Calculated properties

formula  system  functional  remark  result
methyl-terminated OSG (SiCOH) with Me/Si ≈ 0.33 (Si30C10O55H30 cell)  reaction Si-CH3 + CH3OH → Si-OCH3 + CH4 of one molecule with one Si-CH3 bond, at one 1.84 Å bond picked as typical, with the attacked Si bonded to 3 O and 1 C, and the leaving C to 3 H and 1 Si at angles of 109°, 111° and 112° to the bond  rev-vdW-DF2 on r2SCAN+rVV10 geometries  barely checked against measurements; the glass is a bond-switching model; probably about 0.2 eV too low, to judge by coupled cluster on molecules  barrier height ΔE‡ relative to the infinitely separated molecule and glass 1.54 eV; activation energy relative to the molecule's lowest-energy state next to the bond 1.85 eV
gas-phase dissociation NbPhCl4⁻ → NbCl4 + Ph⁻  -  ωB97M-V//ωB97X-D3(BJ)  not checked against measurements  dissociation energy at 0 K 3.93 eV